Simulation summary

AlN (aluminum nitride) (F-43m), under uniaxial tension along [100], all other stress components relaxed / r2SCAN (remark: past the first instability in r2SCAN) / transverse strain perpendicular to the loading direction and to [010] at 52.5% tensile strain -3.2 %
HfN (Fm-3m), in tension along [110], other stresses relaxed / r2SCAN (remark: past the first instability in r2SCAN) / transverse strain ε_[001] under an applied tensile strain of 35% -5.6 % / transverse strain ε_[001] under an applied tensile strain of 37.5% -6.0 % / transverse strain ε_[001] under an applied tensile strain of 40% -6.3 % / transverse strain ε_[001] under an applied tensile strain of 42.5% -6.5 % / transverse strain ε_[001] under an applied tensile strain of 45% -6.8 %
ScN (scandium nitride) (Fm-3m), under uniaxial tension along [110], all other stress components relaxed / r2SCAN (remark: past the first instability in r2SCAN) / transverse strain ε_[001] under an applied tensile strain of 22.5% -5.3 % / transverse strain ε_[001] under an applied tensile strain of 25% -5.8 % / transverse strain ε_[001] under an applied tensile strain of 27.5% -6.2 % / transverse strain ε_[001] under an applied tensile strain of 30% -6.6 % / transverse strain ε_[001] under an applied tensile strain of 32.5% -6.9 % / transverse strain ε_[001] under an applied tensile strain of 35% -7.3 %
BeO (P63mc), wurtzite structure, in tension along [0001], other stresses relaxed / r2SCAN / transverse strain ε_[2-1-10] under an applied tensile strain of 11.2% -0.9 % / transverse strain ε_[2-1-10] under an applied tensile strain of 12.5% -0.9 %
CdTe (cadmium telluride) (F-43m), compression ∥ [110], all other σ_ij = 0 / r2SCAN (remark: past the first instability in r2SCAN) / transverse strain ε_[001] under an applied compressive strain of 24% 12.8 %
W (tungsten) (Im-3m), ordered alloy with V substituting for 1 of 16 W atoms, neutral W₁₅V supercell, space group Pm-3m, uniaxial tension along [100], transverse stresses relaxed / r2SCAN / transverse strain perpendicular to the loading direction and to [010] at 1% tensile strain -0.3 % / transverse strain perpendicular to the loading direction and to [010] at 2.5% tensile strain -0.6 % / transverse strain perpendicular to the loading direction and to [010] at 5% tensile strain -1.3 % / transverse strain perpendicular to the loading direction and to [010] at 7.5% tensile strain -2.0 % / transverse strain perpendicular to the loading direction and to [010] at 10% tensile strain -2.7 % / transverse strain perpendicular to the loading direction and to [010] at 12.5% tensile strain -3.5 %
ZnO (P63mc), wurtzite structure, under a constant hydrostatic pressure of 4 GPa, in tension along [0001], other stresses relaxed, stress and strain counted from the hydrostatic state / r2SCAN / transverse strain perpendicular to the loading direction and to [2-1-10] at 1% tensile strain -0.4 % / transverse strain perpendicular to the loading direction and to [2-1-10] at 2.5% tensile strain -0.9 % / transverse strain perpendicular to the loading direction and to [2-1-10] at 5% tensile strain -1.8 % / transverse strain perpendicular to the loading direction and to [2-1-10] at 7.5% tensile strain -2.6 % / transverse strain perpendicular to the loading direction and to [2-1-10] at 10% tensile strain -3.3 % / transverse strain perpendicular to the loading direction and to [2-1-10] at 12.5% tensile strain -4.0 %
Cu (copper) (Fm-3m), ordered alloy with Sb substituting for 1 of 16 Cu atoms, charge-neutral Cu₁₅Sb supercell (Im-3m) under uniaxial tensile stress along [110] / r2SCAN / transverse strain perpendicular to the loading direction and to [001] at 1% tensile strain 0.2 % / transverse strain perpendicular to the loading direction and to [001] at 2.5% tensile strain 0.5 % / transverse strain perpendicular to the loading direction and to [001] at 5% tensile strain 1.0 % / transverse strain perpendicular to the loading direction and to [001] at 6.2% tensile strain 1.4 % / transverse strain perpendicular to the loading direction and to [001] at 7.5% tensile strain 1.7 % / transverse strain perpendicular to the loading direction and to [001] at 8.1% tensile strain 2.0 %
CaO (calcium oxide) (Fm-3m), under uniaxial tension along [110], all other stress components relaxed / r2SCAN / transverse strain perpendicular to the loading direction and to [001] at 1% tensile strain -0.2 % / transverse strain perpendicular to the loading direction and to [001] at 2.5% tensile strain -0.5 % / transverse strain perpendicular to the loading direction and to [001] at 5% tensile strain -1.0 % / transverse strain perpendicular to the loading direction and to [001] at 7.5% tensile strain -1.3 % / transverse strain perpendicular to the loading direction and to [001] at 10% tensile strain -1.4 % / transverse strain perpendicular to the loading direction and to [001] at 12.5% tensile strain -1.5 %
IrAl3 (P63/mmc), Na3As-type structure, in tension along [10-10], other stresses relaxed / r2SCAN / transverse strain ε_[-12-10] under an applied tensile strain of 13.1% -5.8 % / transverse strain ε_[-12-10] under an applied tensile strain of 13.4% -6.4 % / transverse strain ε_[-12-10] under an applied tensile strain of 13.8% -6.8 % / transverse strain ε_[-12-10] under an applied tensile strain of 15% -8.8 %